Simulation summary

According to r2SCAN+rVV10, diamond(100)-(2×1), with one H on each dimer atom, after replacing 11.9 H per nm² by Br (in-plane supercell area: 1.01 nm2) (remark: a rebuilt layer, which a real surface needn't reach) has a number of back bonds broken in the simulation cell of 35.